We ran CCSD(T)//ωB97X-D3(BJ) on the gas-phase dissociative ionization e⁻ + SiH3(NHMe) → SiH3 + NHMe⁺ (rearranged) + 2 e⁻ (remark: not checked against measurements) and found that its thermodynamic threshold (T = 0 K) is 10.03 eV.
When Ca_{Ga} in wurtzite gallium(III) nitride [P63mc, #186] (in its lowest form at each charge) is calculated with HSEsol (remark: not checked against measurements), the V_rel (q = 0) is 10.8 Å³, the slope of the defect formation energy versus biaxial strain in the (001) plane (tensile positive) for charge state 0 is -243 meV/%, the strain derivative of the defect formation energy for uniaxial stress along [100] (tensile strain positive), charge state 0, minimum over defect orientations is -84 meV/% and the strain sensitivity of the defect formation energy under [100] uniaxial tensile stress, signed maximum over orientations (q = 0) is -80 meV/%.
We ran DFT-r2SCAN on a Ga atom (bonded to 4 O; 2.93 Å from the defect) at interstitial H (charge -1; as H on metal; nearest metals Zn at 1.6 Å, Ga at 2.0 Å, Zn at 2.2 Å, Zn at 2.8 Å and Ga at 2.9 Å) in amorphous InGaZnO4 (cooled at 3 K/ps) (remark: not checked against measurements; a learned potential made the glass; usually not the lowest form at this charge; without the cell's charged background, about 0.2 eV higher per unit of positive charge; with the core hole its sign may differ) and found that its Ga 1s binding energy shift in the initial-state approximation, relative to the Ga mean in the pristine film is 0.24 eV and its initial-state ΔBE(Ga 1s) vs. the same atom without the defect is 0.02 eV.
When Hf_{Si} in β-silicon nitride (net spin 0 μB at charge 0 and 1 μB at charge -1) is calculated with HSE06 + one-dimensional multiphonon theory (remark: near or past the s-wave limit, so it only shows fast capture; such values missed their lab check badly, and real capture can be far faster), the direct multiphonon electron capture cross-section at 300 K, charge state 0 is 4.5e-14 cm², the direct multiphonon electron capture cross-section at 150 K, charge state 0 is 6e-14 cm², the direct multiphonon electron capture cross-section at 450 K, charge state 0 is 3.8e-14 cm², the direct multiphonon rate coefficient for electron capture at T = 300 K into the defect with initial charge q = 0 is 6.2e-07 cm³/s and the activation energy of the electron capture cross-section near 300 K, charge state 0 is -0.01 eV.
We ran LDA on r2SCAN+rVV10 geometries on an m-Hf0.5Zr0.5O2 (-111) slab in vacuum (P21/c, 6 cation layers) (Hf and Zr in alternate planes, bare, doped with 1 Si for Hf per 44 Å² cell, dopants in the second cation layer) (remark: not checked against measurements) and found that its Si solution energy E_sol (α-cristobalite as source, monoclinic HfO2 as by-product) is 1.926 eV per Si and its doping-induced change in the vacuum level difference (dopant-side surface minus opposite surface) is -0.35 eV.
When an interstitial H defect in the near-interface region of a HfO2/SiO2/Si0.75Ge0.25(001) stack with the Si0.75Ge0.25 strained to match Si (6.6 Å into the Si0.75Ge0.25 from interface 4, the lower (001) face of Si0.75Ge0.25 against SiO2, bonded to 2 Si at charge +1, bonded to 1 Si at charge -1) is calculated with DFT-HSE06 (remark: one site in one model; a metastable level; this method missed its lab check), the vertical charge transition level above the Si0.75Ge0.25 VBM (charge +1 → 0) is 0.81 eV, the relaxation energy after the vertical transition from charge +1 to 0 is 0.12 eV, the vertical charge transition level above the Si0.75Ge0.25 VBM (charge 0 → +1) is 0.58 eV, the relaxation energy after the vertical transition from charge 0 to +1 is 0.11 eV and the offset ΔQ of the potential energy minima in the configuration coordinate diagram, +1/0 is 1.5 amu^½ Å.
When Ru_{i} in diamond cubic silicon [Fd-3m, #227] (charge +1, spin 1/2, about D2d symmetry, nucleus: Si with 4 Si at 2.35 to 2.38 Å and 1 Ru at 2.77 Å, 2.77 Å from the atom with the most spin, mean of 2 alike) is calculated with PBEsol on HSE06 geometries (remark: rough, as it's sensitive to the k-mesh; the isotropic part lacks core polarization), the ²⁹Si a_iso is -0.81 MHz and the A_dip(²⁹Si) (A∥ = A_iso + 2A_dip) is -2.45 MHz.
We ran r2SCAN+rVV10 on a free-standing (11-20) film of 4 cation layers cut from hexagonal (P-3m1) La2O3 (indexed on a 3.9 × 3.9 × 6.1 Å cell, bare) (remark: not checked against measurements) and found that its mean cation Bader charge Q_B in cation layer 1 from the surface, averaged over the upper and lower faces is 2.03 e and its mean cation Bader charge Q_B in cation layer 2 from the surface, averaged over the upper and lower faces is 2.09 e.
We ran scalar-relativistic r2SCAN on a single gas-phase pair of neutral Rh and Xe atoms (lowest electronic state found, classical scattering by the repulsive part of the potential, Rh striking Xe at rest, by laboratory energy) (remark: not checked against measurements) and found that its nuclear stopping cross-section S_n(E) at E = 178 eV is 475 eV Å², its nuclear stopping cross-section S_n(E) at E = 535 eV is 933 eV Å², its nuclear stopping cross-section S_n(E) at E = 1784 eV is 1750 eV Å² and its nuclear stopping cross-section S_n(E) at E = 5351 eV is 2860 eV Å².
When an adlayer of CH3C on Pt(111) (1.29 nm² cell) is calculated with RPBE//rev-vdW-DF2, the average formation energy per adsorbate at a coverage of 0.8 nm⁻², relative to gas-phase CH4 and H2 is 1.48 eV, the average formation energy per adsorbate at a coverage of 3.1 nm⁻², relative to gas-phase CH4 and H2 is 1.63 eV, the average formation energy per adsorbate at a coverage of 4.7 nm⁻², relative to gas-phase CH4 and H2 is 1.79 eV, the average formation energy per adsorbate at a coverage of 6.2 nm⁻², relative to gas-phase CH4 and H2 is 2.03 eV, the average formation energy per adsorbate at a coverage of 7.8 nm⁻², relative to gas-phase CH4 and H2 is 2.32 eV and the average formation energy per adsorbate at a coverage of 8.6 nm⁻², relative to gas-phase CH4 and H2 is 2.49 eV.
When Si nitride Si-N bond cleavage by F⁻ (Si(NHSiH3)2F-NHSiH3 cluster, water as solvent) (3 further explicit waters, etchant at 1 mol/L, associative path) is calculated with LC-ωPBE-D3(BJ)/SMD//B3LYP-D4 (remark: this method missed its lab check; the change with temperature is unreliable; ωB97M-V's Si-N barriers are far below those from measured etch rates), the log10 of the pseudo-first-order Eyring rate constant per bond in s⁻¹ at 80 °C and 1 mol/L etchant is -2.1.
When gaseous V(NEtMe)2 (name: bis(ethylmethylamido)vanadium) is calculated with ωB97M-V//ωB97X-D3(BJ), the weight of V-centered 3d orbitals in the relaxed anion's excess-electron orbital is 73 %, the weight of V-centered 4s orbitals in the relaxed anion's excess-electron orbital is 10 %, the weight of N-centered 2p orbitals in the relaxed anion's excess-electron orbital is 5 %, the excess-electron orbital weight outside the occupied free-atom shells (relaxed anion) is 9 % and the root-mean-square (RMS) radius of the orbital occupied by the extra electron in the geometry-optimized anion is 1.6 Å.
We ran ωB97X-D3(BJ) on gaseous InMe3(NH3)⁺ (doublet, cation of: amminetrimethylindium) and found that its minimum In–C distance between central atom and ligand is 2.106 Å, its longest center-to-ligand In–C distance is 2.612 Å, its d(In–N) is 2.356 Å, its minimum C-In-C angle is 96 deg, its largest ∠C–In–C is 155 deg and its C-In-N bond angle (min.) is 94 deg.
We ran scalar-relativistic r2SCAN on a single gas-phase pair of neutral Ni and Ga atoms (lowest electronic state found, the interaction energy over the bare nuclei's repulsion) (remark: not checked against measurements) and found that its screening function at r = 0.25 Å is 0.181, its screening function at r = 0.3 Å is 0.141, its screening function at r = 0.35 Å is 0.112, its screening function at r = 0.4 Å is 0.0862, its screening function at r = 0.45 Å is 0.0669 and its screening function at r = 0.5 Å is 0.0530.
When the reaction CH2NH2* → CHNH2* + H* on Si-terminated CoSi2(111) is calculated with harmonic transition-state theory on optB88-vdW//rev-vdW-DF2 (remark: the same calculation in rev-vdW-DF2 missed its lab check on barriers), the log₁₀ of the forward rate constant k_f (s⁻¹) at 200 °C is 9.8, the log₁₀ of the forward rate constant k_f (s⁻¹) at 300 °C is 10.6, the log₁₀ of the forward rate constant k_f (s⁻¹) at 400 °C is 11.1 and the common logarithm of the rate constant of the back reaction in s⁻¹ per site, at 300 °C and unit coverages is 10.6.
When the gas-phase reaction Sn(acac)2 + H2O → Sn(OH)(acac) + Hacac (acac: acetylacetonato) is calculated with r2SCAN-D4//PBE0-D3(BJ) (remark: not checked against measurements; the barrier from the reactants' complex may be much higher), the ΔH^‡ at 298 K for one step, referenced to isolated reactants is 58.3 kJ/mol.
When AlN:Y (8.33 cat%), layered hexagonal structure with the layers fixed flat (stress-free, one quasi-random Al44Y4N48 cell) is calculated with DFT-PBEsol (remark: not checked against measurements), the lattice parameter a is 3.360 Å and the unit-cell edge c is 4.237 Å.
We ran LAK on ZrNi2 [Fd-3m, #227] (r2SCAN structure) (remark: the lattice has imaginary phonons at 295 K in one or more functionals) and found that its average Fermi velocity is 2.57 ×10⁵ m/s.
We ran r2SCAN-D4/SMD//B3LYP-D4 on the aqueous reaction CH3C(O)OOH + SiH2(OH)(SnH3) → CH3COOH + SiH2(OH)(OSnH3) (undissociated molecules at 1 mol/L in pure water, no explicit solvent) (remark: checked against only a few measurements) and found that its Δ_rG(25 °C) is -444.3 kJ/mol.
When the etch step (*Ge)2(*SiH)GeH + Cl2(g) → (*Ge)2GeHCl + *SiHCl (Cl2 breaking the Ge-Si dimer bond) on Si0.5Ge0.5(100)-(2×1), with one H on each dimer atom (1.22 nm² cell) is calculated with HSE06-D3(BJ)//r2SCAN+rVV10 (remark: r2SCAN+rVV10 missed its lab check on barriers; a lower path may exist; one random arrangement of the alloy), the energy barrier from the adsorbed state is 0.48 eV, the E_TS relative to the separated reactants is 0.23 eV, the backward reaction barrier is 3.51 eV and the E_a,overall (largest rise from any state to a later one) is 0.48 eV.
When the electron-impact fragmentation of OsF3 gas into the cation OsF2⁺ and the atomic anion F⁻ is calculated with B2GP-PLYP-D3(BJ)//ωB97X-D3(BJ) (remark: not checked against measurements), the thermodynamic threshold (T = 0 K) is 10.32 eV.
We ran RPBE//rev-vdW-DF2 on cyclo[CCCHCH(O)CHCH](ads) on Ru(10-15) (remark: the same calculation in rev-vdW-DF2 missed its lab check) and found that its ΔE_form with H2O, CH4 and H2 gases as the energy reference is 8.39 eV.
When a top Hf atom (originally bonded to 6 F) carrying 1 NH3 on non-crystalline HfF4 (1.39 nm² cell) is calculated with r2SCAN+rVV10 (remark: one site of one small amorphous model), the q_Bader(Hf) is 2.87 e, the Q_Bader(ligands, total) is 0.14 e, the Hf atom outward displacement is -0.05 Å, the shortest bond distance from the Hf atom to the surface is 2.09 Å and the remaining back-bond count of the Hf atom to the surface is 4.
We ran ωB97X-D3(BJ) on the activated complex in the gas-phase reaction between WF6 and HOSiH2OSiH2OH yielding W(OSiH2OSiH2OH)F5 and HF (singlet path; path: proton relay through the neighboring OH; second reactant: a molecular model of a pair of neighbouring silanols; surface modeled: silica) and found that its absolute value of the imaginary frequency is 323 cm^-1 and its sum of Hirshfeld charges on the atoms of the first reactant is -0.25 e.